First-principles data

Compound, Case, Functional, Remark, Result
HCOO adsorbed on Mo(110) precovered with 1.7 (CH3)3CN per nm², 1.75 nm² cell, RPBE//rev-vdW-DF2, the same calculation in rev-vdW-DF2 missed its lab check on clean surfaces, E_f [H2O(g)/CH4(g)/H2(g) reference] 0.88 eV
Ge(110) with one H on each top Ge atom, "etch step (*Ge)(*GeH)2GeBr + Br2(g) → (*Ge)(*GeH)GeBr2 + *GeHBr (Br2 breaking the Ge-Ge chain bond), 1.36 nm² surface cell", RPBE//r²SCAN+rVV10, "not checked against measurements; a ligand bridges two atoms, which the equation doesn't show; other bonds change too", reaction energy ΔEr from the isolated reactants to the product 0.44 eV